{"formula": "amorphous SiO2 surface model (OH coverage = 4.1 nm⁻²)", "case": "band of the C-H stretch of CH2 bonded to C and N (the higher in wavenumber of 2 such; one mode per cell) at the reacting site after the step O-H* + O-Hf(NEtMe)3* → (O)2Hf(NEtMe)2* + HNEtMe (earlier: Hf(NEtMe)4 binds at O-H and loses NEtMe as HNEtMe), cell area 1.5 nm²", "xc": "r²SCAN+rVV10", "remark": "such values missed their lab check in r2SCAN+rVV10; one small patch, and a learned potential made the glass; the product may have lower forms", "harmonic wavenumber [cm-1]": 3045, "anharmonic wavenumber (Morse estimate) [cm-1]": 2913, "harmonic wavenumber with D in place of H [cm-1]": 2252}
{"formula": "clean (110) facet of W", "case": "reaction EtI → C2H5* + I* (EtI = iodoethane), 1.13 nm² supercell", "xc": "r²SCAN+rVV10", "Bader charge of the reacting C atom at the transition state [e]": -0.10, "Bader charge of the reacting I atom at the transition state [e]": -0.28}
{"formula": "H-terminated Ge(110) except at the reaction site", "case": "reaction GeH2(g) → GeH2* (addition to dangling bonds; the Ge atom bridges the two sites) at two bonded surface atoms (bare Ge and bare Ge), 1.36 nm² surface cell", "xc": "r²SCAN+rVV10", "remark": "this method missed its lab check on barriers; no saddle was found", "activation barrier (from the start of the path) [eV]": 0.00}
{"formula": "δ-phase ZnCl2(100)", "case": "reaction Zn* + 2 Cl* → Zn vacancy + ZnCl2(g) at a top Zn atom (originally bonded to 4 Cl), 1.82 nm² surface cell", "xc": "HSE06-D3(BJ)//r²SCAN+rVV10", "remark": "not checked against measurements", "desorption energy of the etch product [eV]": 2.62}
{"formula": "the first transition state in the aqueous cleavage of the Si-O bond of Si(OH)3-OH by HF with HCl", "case": "3 further explicit waters, etchant at 1 mol/L, its parts already together, associative path; at this point: Si-F forms and H transfer", "xc": "B3LYP-D4/C-PCM", "Si-O distance (bond to the leaving group) [Å]": 1.680, "magnitude of the imaginary frequency [cm-1]": 170, "Si-F distance (forming bond) [Å]": 2.111, "angle between the forming bond and the bond to the leaving group [degrees]": 82}
{"formula": "isolated system of one neutral tungsten atom and one neutral mercury atom", "case": "spin-polarized (unrestricted), lowest state found", "xc": "scalar-relativistic ωB97M-V", "remark": "unlike r2SCAN's", "net number of unpaired spins (0.8 Å apart)": 2, "net number of unpaired spins (2 Å apart)": 4}
{"formula": "interstitial H in amorphous InGaZnO4 of low density (4.75 g/cm³)", "case": "Fermi level at the conduction band minimum, against ½H2", "xc": "HSE06 (relaxed in HSE06)", "remark": "a learned potential made the glass; not checked against measurements; some of its traps are shallow in r2SCAN, and may ionise in a larger cell", "standard deviation over sites of the formation energy (charge -1) [eV]": 0.35}
{"formula": "zinc-blende CdS", "sg": "F-43m", "case": "Sb on Cd's site", "xc": "r²SCAN", "distance from the Sb atom to its nearest neighbour, S (charge +3) [Å]": 2.37, "displacement of the Sb atom from the lattice site (charge +3) [Å]": 0.00, "distance from the Sb atom to its nearest neighbour, S (charge +2) [Å]": 2.50, "displacement of the Sb atom from the lattice site (charge +2) [Å]": 0.03}
{"formula": "Ti monomer on bare MgO(100)", "case": "unreacted with the surface", "xc": "GGA-PBEsol", "remark": "the same calculation in r2SCAN+rVV10 missed its lab check", "binding energy against the free atom (positive if bound) [eV]": 1.93}
{"formula": "AlN(10-10) passivated with a single NH2 on every outermost Al and a single H on every outermost N", "case": "etch step *Al + *NH2 + HF(g) + HF(g) → *Al-F + HF(g) + NH3(g) (HF turning NH2 into NH3, with a second HF as the proton's relay), 0.93 nm² surface cell", "xc": "r²SCAN+rVV10", "remark": "not checked against measurements; a higher saddle may lie on the way; the saddle covers only a later part of the step", "activation barrier (from the start of the path) [eV]": 0.50, "transition-state energy (relative to the separated reactants) [eV]": -1.51, "overall barrier (largest rise from any state to a later one, desorption included) [eV]": 0.57}
{"formula": "clean anatase TiO2(101)", "case": "surface Ti atom (bonded to 6 O, and to F of the adsorbate; 1.5 Å below the adsorbate-free surface's top heavy atom) beside reacted F2 (split into 2 × F (on Ti)), adsorbed at a surface density of 0.86 × 10¹⁴ per cm²", "xc": "HSE06 ΔSCF on r²SCAN+rVV10 geometries", "remark": "its lab check passed, but had no case like this; other products may be lower; less sure for a transition metal in a compound", "core-level Ti 2p3/2 binding-energy shift (relative to the substrate's own line) [eV]": 0.29}
{"formula": "WSi2", "sg": "No. 139", "case": "C atoms dispersed at random in the lattice interstices, 5.8 defects per 100 lattice sites", "xc": "LDA on PBEsol geometries", "remark": "the interstitials may not be on their most stable site", "density of states at the Fermi level [states/(eV atom)]": 0.16}
{"formula": "clean InP(110) slab", "case": "reaction H2S(g) → SH* + H* (dissociative adsorption; SH goes to the In atom and H to the P atom) at two top atoms that surface each other across a trough (bare In and bare P), 1.47 nm² supercell", "xc": "transition-state theory on r²SCAN+rVV10", "remark": "this method missed its lab check on barriers", "log10 of the rate constant of crossing the barrier in s⁻¹ (from the adsorbed state, 400 °C)": 11.8, "log10 of the rate constant of crossing the barrier in s⁻¹ (from the adsorbed state, 550 °C)": 11.9, "log10 of the rate constant of crossing the barrier in s⁻¹ (from the adsorbed state, 700 °C)": 12.1}
{"formula": "Si-Ge bond breaking by F⁻(aq) in SiGe modeled as a SiH(OH)2-GeH3 cluster", "case": "3 additional explicit water molecules, 1 M etchant, associative mechanism", "xc": "ωB97M-V/SMD//B3LYP-D4", "remark": "this method missed its lab check; in ωB97M-V/SMD it lies below a neighboring minimum, so is no barrier from that side", "Gibbs energy of the second transition state relative to the separated reactants (Si-Ge breaks, 25 °C) [kJ/mol]": 25.0}
{"formula": "dissociative electron ionisation of an isolated Al(SH)2 molecule into Al(SH)⁺, neutral SH and 2 outgoing electrons", "xc": "B2GP-PLYP-D3(BJ)//ωB97X-D3(BJ)", "remark": "not checked against measurements", "thermochemical threshold energy at 0 K [eV]": 10.74}
{"formula": "bare Si0.5Ge0.5(001)-2×1 surface, epitaxially strained to silicon (−2.0%)", "case": "reaction C (adatom) + Si (top layer) → C (top layer) + Si (adatom) (an adatom's exchange into the top layer), 2.36 nm² surface cell", "xc": "HSE06-D3(BJ)//r²SCAN+rVV10", "remark": "not checked against measurements; one random arrangement of the alloy", "reaction energy [eV]": -0.38}
{"formula": "product complex for the gas-phase protonolysis reaction CoCl2 + HI → CoClI + HCl", "case": "spin-3/2 state", "xc": "ωB97X-D3(BJ)", "Co-Cl distance (bond that the reaction breaks) [Å]": 2.50, "Co-Cl Mayer bond order (bond that the reaction breaks)": 0.35, "H-I distance (bond that the reaction breaks) [Å]": 4.84, "H-I Mayer bond order (bond that the reaction breaks)": 0.00, "Co-I distance (bond that the reaction forms) [Å]": 2.44, "Co-I Mayer bond order (bond that the reaction forms)": 1.16}
{"formula": "rutile SnO2", "sg": "No. 136", "case": "tin monovacancy adjacent to an interstitial hydrogen atom, charge -3, C1 but nearly Cs symmetry, local vibrational mode: the 2nd highest of 3 found about its light atoms, a bend or wag of H across its bond to O", "xc": "r²SCAN", "remark": "further local modes may be missing", "harmonic wavenumber [cm-1]": 1098, "harmonic wavenumber (¹⁸O in place of ¹⁶O at an O 0.98 Å from the defect's H) [cm-1]": 1092}
{"formula": "dissociative electron capture by gaseous B(GeH3)Cl2 to form the BCl2⁻ anion and neutral GeH3", "xc": "r²SCAN-D4//ωB97X-D3(BJ)", "remark": "not checked against measurements", "thermochemical threshold energy at 0 K [eV]": 2.12}
{"formula": "Mg-doped zinc-blende ZnO (33.3% of cations replaced)", "case": "no applied stress, one SQS realization with cell contents Zn32Mg16O48", "xc": "DFT-LDA", "remark": "not checked against measurements", "energy relative to the wurtzite phase [meV per formula unit]": 23.8}
{"formula": "Σ33 [1-10](225) symmetrical tilt grain boundary in face-centered cubic gold", "xc": "r²SCAN", "remark": "not checked against measurements", "work of cleaving the perfect crystal on the boundary's planes [J/m²]": 2.09}
{"formula": "gaseous CCl3Br", "case": "name: bromotrichloromethane", "xc": "B2GP-PLYP-D3(BJ)//ωB97X-D3(BJ)", "vertical ionization energy [eV]": 10.86}
{"formula": "isolated system of one neutral bromine atom and one neutral niobium atom", "case": "energetically most favorable electronic state identified", "xc": "scalar-relativistic r²SCAN", "energy of the next electron configuration found above the lowest (1.6 Å apart) [eV]": 0.25, "energy of the next electron configuration found above the lowest (1.8 Å apart) [eV]": 0.21, "energy of the next electron configuration found above the lowest (2 Å apart) [eV]": 0.53, "energy of the next electron configuration found above the lowest (2.2 Å apart) [eV]": 0.35}
{"formula": "electron-induced dipolar dissociation of gaseous SnCl(OH)3 into SnCl(OH)2⁺ and OH⁻", "xc": "CCSD(T)//ωB97X-D3(BJ)", "remark": "not checked against measurements", "thermochemical threshold energy at 0 K [eV]": 10.29}
{"formula": "Rh(111) with adsorbed CH3CH2I", "xc": "rev-vdW-DF2", "shortest bond from adsorbate I to surface Rh [Å]": 2.65, "C-H bond length within the adsorbate [Å]": 1.10, "C-C bond length within the adsorbate [Å]": 1.50, "C-I bond length within the adsorbate [Å]": 2.28}
{"formula": "the reaction Ir(EtCp)* → Ir(cyclo[C(CHCH3)CHCHCHCH])* + H* on Ir(211)", "xc": "rev-vdW-DF2", "C-H distance in the transition state (breaking bond) [Å]": 1.40, "magnitude of the transition state's imaginary frequency (rigid slab) [cm-1]": 544, "net Bader charge on the adsorbate in the transition state [e]": 0.08, "zero-point correction to the forward barrier [eV]": -0.13}
{"formula": "Si(OH)2F-NHSiH3 cluster model of silicon nitride at the third transition state of Si–N cleavage by H3PO4(aq)", "case": "3 further explicit waters, etchant at 1 mol/L, associative path; at this point: Si-N breaks", "xc": "ωB97M-V/SMD//B3LYP-D4", "Si-N Wiberg bond order (bond to the leaving group)": 0.20, "intrinsic atomic orbital charge on the central Si [e]": 1.95, "intrinsic atomic orbital charge on the leaving N [e]": -0.98}
{"formula": "MoOBr adsorbed on Mo(110)", "xc": "rev-vdW-DF2", "zero-point energy change on adsorption [eV]": 0.04, "net Bader charge on the adsorbate [e]": -1.16, "work function change on adsorption (one adsorbate per 1.12 nm²) [eV]": -0.24, "highest harmonic wavenumber of the adsorbate [cm-1]": 461}
{"formula": "free-standing Hf0.5Zr0.5O2 slab (parent phase: polar orthorhombic Pca21, orientation: (111), cation layers: 3)", "case": "P_s along c, interleaved Hf and Zr atomic layers, each surface carrying 4 H2O and the positive one donating 1 H⁺ to the negative one, counts per 45 Å² cell", "xc": "r²SCAN+rVV10", "remark": "not checked against measurements; some molecules are loosely bound and turn easily; sensitive to the arrangement of H", "vacuum level at the polarization's positive face minus that at its negative face [eV]": 0.85, "change in ionisation energy from the bare film (from the bulk band edge, mean of both faces) [eV]": -1.57}
{"formula": "hydroxylated monoclinic HfO2(-111) with 2.3 terminal and 2.3 bridging OH/nm²", "case": "reaction (O)2Hf(NMe2)2* + H2O → (O)2Hf(NMe2)(OH)* + HNMe2 (co-reactant's ligand exchange; following O-H* + Hf(NMe2)4 → O-Hf(NMe2)3* + HNMe2 and then O-H* + O-Hf(NMe2)3* → (O)2Hf(NMe2)2* + HNMe2; the grafted Hf is bonded to four O of the surface), 1.31 nm² surface cell", "xc": "r²SCAN+rVV10", "length of the new Hf-O bond in the product [Å]": 1.94}
{"formula": "hydroxylated monoclinic ZrO2(-111) facet bearing 4.5 bridging OH groups per square nanometer", "case": "reaction [C4H10O3P]H* + Hf(NMe2)4 → [C4H10O3P]Hf(NMe2)3* + HNMe2 (Hf(NMe2)4 = tetrakis(dimethylamido)hafnium) at a full inhibitor layer of butylphosphonic acid (bound by BuPO3H2 + OH* → PC4H10O3* + H2O; 4.5 per nm²), less one molecule per cell,, 1.33 nm² supercell", "xc": "r²SCAN+rVV10", "remark": "the reference layer relaxed to a lower form", "Bader charge of the reacting O atom at the transition state [e]": -1.48, "Bader charge of the reacting H atom at the transition state [e]": 0.59, "Bader charge of the reacting Hf atom at the transition state [e]": 2.40, "Bader charge of the reacting N atom at the transition state [e]": -1.26}
{"formula": "otherwise bare Si(001)-(2×1)", "case": "reaction SiHCl* → Si* + HCl(g) (elimination from an adsorbed fragment; the group's Cl leaves with one of its own H atoms) bridging the two atoms of one dimer (Si and Si), 2.36 nm² surface cell", "xc": "rev-vdW-DF2//r²SCAN+rVV10", "remark": "not checked against measurements; its electronic state is in doubt; the path was followed in a higher electronic state; the products lie above the transition state; the saddle covers only part of the step", "activation barrier [eV]": 0.71}